- (Al, Ti)-codoped ZrO2 in the antipolar Pbca structure (12.5% and 6.25% cation substitution, respectively, with compensating vacancies at 3.12% of O sites), zero stress, one Zr26Al4Ti2O62 special quasirandom structure (SQS): PBEsol (remark: not checked against measurements) shortest edge length of the pseudo-cubic unit cell 4.985 angstrom, intermediate axis length of the pseudocubic unit cell 5.035 angstrom, longest pseudocubic lattice constant 5.171 angstrom
- Dy-doped tetragonal (P42/nmc) Hf0.5Zr0.5O2 with Dy on 6.25% of cation sites and compensating vacancies on 1.56% of O sites, zero stress, one Hf15Zr15Dy2O63 special quasirandom structure (SQS): PBEsol (remark: not checked against measurements) shortest edge length of the pseudo-cubic unit cell 5.074 angstrom, intermediate axis length of the pseudocubic unit cell 5.084 angstrom, longest pseudocubic lattice constant 5.153 angstrom
- Ti-doped tetragonal Hf0.5Zr0.5O2 (P42/nmc) with 12.5% of the cation sites substituted, zero stress, one Hf14Zr14Ti4O64 special quasirandom structure (SQS): LDA (remark: not checked against measurements; the tetragonal cell is distorted, and is tetragonal only on average) shortest edge length of the pseudo-cubic unit cell 4.995 angstrom, intermediate axis length of the pseudocubic unit cell 5.006 angstrom, longest pseudocubic lattice constant 5.142 angstrom
- t-phase Hf0.5Zr0.5O2 (P42/nmc) doped with 6.25% V (cation-site basis) and 3.12% N (anion-site basis), zero stress, one Hf15Zr15V2O62N2 special quasirandom structure (SQS): HSE06 (remark: not checked against measurements; the tetragonal cell is distorted, and is tetragonal only on average) shortest edge length of the pseudo-cubic unit cell 5.059 angstrom, intermediate axis length of the pseudocubic unit cell 5.069 angstrom, longest pseudocubic lattice constant 5.215 angstrom
- antipolar Pbca phase of Hf0.5Zr0.5O2 with Sc substituted on 6.25% of the cation sites and 1.56% of the O sites vacant for charge compensation, Hf15Zr15Sc2O63 SQS supercell, one configuration, matched to the polar phase's (001) plane at +1% biaxial strain, own lowest-energy orientation: r²SCAN (remark: not checked against measurements) shortest edge length of the pseudo-cubic unit cell 4.995 angstrom, intermediate axis length of the pseudocubic unit cell 5.101 angstrom, longest pseudocubic lattice constant 5.309 angstrom
- antipolar orthorhombic (Pbca) Hf0.5Zr0.5O2 with Lu on 3.12% of the cation sites and Ta on 3.12% of the cation sites, stress-free, one quasi-random Hf15Zr15LuTaO64 cell: LDA (remark: not checked against measurements) shortest edge length of the pseudo-cubic unit cell 4.968 angstrom, intermediate axis length of the pseudocubic unit cell 5.018 angstrom, longest pseudocubic lattice constant 5.193 angstrom
- antipolar orthorhombic (Pbca) ZrO2 with Ge on 6.25% of the cation sites, clamped to the polar phase's (111) plane at -1% biaxial strain, in its own lowest orientation, one quasi-random Zr30Ge2O64 cell: r2SCAN+rVV10 (remark: not checked against measurements) shortest edge length of the pseudo-cubic unit cell 5.014 angstrom, intermediate axis length of the pseudocubic unit cell 5.053 angstrom, longest pseudocubic lattice constant 5.238 angstrom
- Ce-doped tetragonal ZrO2 (P42/nmc) with 6.25% of the cation sites substituted, zero stress, one Zr30Ce2O64 special quasirandom structure (SQS): LDA shortest edge length of the pseudo-cubic unit cell 5.051 angstrom, intermediate axis length of the pseudocubic unit cell 5.056 angstrom, longest pseudocubic lattice constant 5.123 angstrom
- antipolar Pbca phase of HfO2 with Ba substituted on 3.12% of the cation sites and 1.56% of the O sites vacant for charge compensation, Hf31BaO63 SQS supercell, one configuration, matched to the polar phase's (001) plane at 0% biaxial strain, own lowest-energy orientation: r²SCAN (remark: not checked against measurements) shortest edge length of the pseudo-cubic unit cell 5.033 angstrom, intermediate axis length of the pseudocubic unit cell 5.085 angstrom, longest pseudocubic lattice constant 5.269 angstrom
- silicon-alloyed ZrO2 in the tetragonal P42/nmc structure with the solute occupying 12.5% of cation positions and filling one by one the adjacent cation layers stacked along the a axis of the polar cell, fully relaxed Zr28Si4O64 supercell: PBEsol (remark: not checked against measurements; the tetragonal cell is distorted, and is tetragonal only on average) shortest edge length of the pseudo-cubic unit cell 5.072 angstrom, intermediate axis length of the pseudocubic unit cell 5.089 angstrom, longest pseudocubic lattice constant 5.139 angstrom
- antipolar Pbca phase of ZrO2 with Ni substituted on 3.12% of the cation sites and 1.56% of the O sites vacant for charge compensation, zero stress, one Zr31NiO63 special quasirandom structure (SQS): r²SCAN (remark: not checked against measurements) shortest edge length of the pseudo-cubic unit cell 5.042 angstrom, intermediate axis length of the pseudocubic unit cell 5.110 angstrom, longest pseudocubic lattice constant 5.263 angstrom
- ZrO2 with the monoclinic P21/c structure and 3.12% cationic substitution by Si, zero stress, one Zr31SiO64 special quasirandom structure (SQS): HSE06 (remark: not checked against measurements) shortest edge length of the pseudo-cubic unit cell 5.139 angstrom, intermediate axis length of the pseudocubic unit cell 5.166 angstrom, longest pseudocubic lattice constant 5.344 angstrom
- Sc-doped tetragonal (P42/nmc) ZrO2 with Sc on 6.25% of cation sites and compensating vacancies on 1.56% of O sites, Zr30Sc2O63 SQS supercell, one configuration, matched to the polar phase's (001) plane at +1% biaxial strain, own lowest-energy orientation: LDA (remark: not checked against measurements) shortest edge length of the pseudo-cubic unit cell 4.993 angstrom, intermediate axis length of the pseudocubic unit cell 5.065 angstrom, longest pseudocubic lattice constant 5.253 angstrom
- Hf0.5Zr0.5O2 with the monoclinic P21/c structure and 6.25% cationic substitution by Ti, Hf15Zr15Ti2O64 SQS supercell, one configuration, matched to the polar phase's (001) plane at +1% biaxial strain, own lowest-energy orientation: PBEsol (remark: not checked against measurements) shortest edge length of the pseudo-cubic unit cell 5.064 angstrom, intermediate axis length of the pseudocubic unit cell 5.215 angstrom, longest pseudocubic lattice constant 5.286 angstrom
- tetragonal (P42/nmc) Hf0.5Zr0.5O2, clamped to the polar phase's (111) plane at -2% biaxial strain, in its own lowest orientation, one quasi-random Hf16Zr16O64 cell: PBEsol (remark: not checked against measurements; the tetragonal cell is distorted, and is tetragonal only on average) shortest edge length of the pseudo-cubic unit cell 5.114 angstrom, intermediate axis length of the pseudocubic unit cell 5.117 angstrom, longest pseudocubic lattice constant 5.260 angstrom
- Y-doped tetragonal (P42/nmc) HfO2 with Y on 6.25% of cation sites and compensating vacancies on 1.56% of O sites, Hf30Y2O63 SQS supercell, one configuration, matched to the polar phase's (001) plane at +3% biaxial strain, own lowest-energy orientation: r2SCAN+rVV10 (remark: not checked against measurements; the tetragonal cell is distorted, and is tetragonal only on average) shortest edge length of the pseudo-cubic unit cell 5.051 angstrom, intermediate axis length of the pseudocubic unit cell 5.185 angstrom, longest pseudocubic lattice constant 5.402 angstrom
- Ti-doped tetragonal HfO2 (P42/nmc) with 12.5% of the cation sites substituted, Hf28Ti4O64 SQS supercell, one configuration, matched to the polar phase's (111) plane at 0% biaxial strain, own lowest-energy orientation: PBEsol (remark: not checked against measurements; the tetragonal cell is distorted, and is tetragonal only on average) shortest edge length of the pseudo-cubic unit cell 5.027 angstrom, intermediate axis length of the pseudocubic unit cell 5.056 angstrom, longest pseudocubic lattice constant 5.209 angstrom
- non-polar orthorhombic (Pbcn) HfO2 with Al on 6.25% of the cation sites, Sc on 6.25% of the cation sites and compensating vacancies on 3.12% of the O sites, stress-free, one quasi-random Hf28Al2Sc2O62 cell: r2SCAN+rVV10 (remark: not checked against measurements) shortest edge length of the pseudo-cubic unit cell 4.922 angstrom, intermediate axis length of the pseudocubic unit cell 5.160 angstrom, longest pseudocubic lattice constant 5.602 angstrom
- P21/c HfO2 co-doped with 12.5% Y and 6.25% Ti on the cation sublattice, charge-compensated by vacancies on 3.12% of O sites, zero stress, one Hf26Y4Ti2O62 special quasirandom structure (SQS): LDA (remark: not checked against measurements) shortest edge length of the pseudo-cubic unit cell 5.094 angstrom, intermediate axis length of the pseudocubic unit cell 5.159 angstrom, longest pseudocubic lattice constant 5.212 angstrom
- (La, Ta) co-doped monoclinic HfO2 (P21/c) with 6.25% La and 6.25% Ta on the cation sites, Hf28La2Ta2O64 SQS supercell, one configuration, matched to the polar phase's (001) plane at -2% biaxial strain, own lowest-energy orientation: LDA (remark: not checked against measurements) shortest edge length of the pseudo-cubic unit cell 4.917 angstrom, intermediate axis length of the pseudocubic unit cell 5.099 angstrom, longest pseudocubic lattice constant 5.316 angstrom
- tetragonal (P42/nmc) Hf0.5Zr0.5O2 doped with Al on 6.25% of the cation sites, with compensating vacancies on 1.56% and uncompensated vacancies on 3.12% of the O sites, zero stress, one Hf15Zr15Al2O61 special quasirandom structure (SQS): r2SCAN+rVV10 (remark: not checked against measurements) shortest edge length of the pseudo-cubic unit cell 5.038 angstrom, intermediate axis length of the pseudocubic unit cell 5.043 angstrom, longest pseudocubic lattice constant 5.165 angstrom
- (In, Nb) co-doped monoclinic ZrO2 (P21/c) with 6.25% In and 6.25% Nb on the cation sites, zero stress, one Zr28In2Nb2O64 special quasirandom structure (SQS): PBEsol (remark: not checked against measurements) shortest edge length of the pseudo-cubic unit cell 5.120 angstrom, intermediate axis length of the pseudocubic unit cell 5.205 angstrom, longest pseudocubic lattice constant 5.292 angstrom
- Pbca-HfO2 (antipolar orthorhombic polymorph), σij = 0 for all components: PBEsol shortest edge length of the pseudo-cubic unit cell 4.991 angstrom, intermediate axis length of the pseudocubic unit cell 5.046 angstrom, longest pseudocubic lattice constant 5.218 angstrom
- antipolar Pbca phase of HfO2 with Ga substituted on 18.8% of the cation sites and 4.69% of the O sites vacant for charge compensation, zero stress, one Hf26Ga6O61 special quasirandom structure (SQS): r²SCAN (remark: not checked against measurements) shortest edge length of the pseudo-cubic unit cell 4.994 angstrom, intermediate axis length of the pseudocubic unit cell 5.039 angstrom, longest pseudocubic lattice constant 5.175 angstrom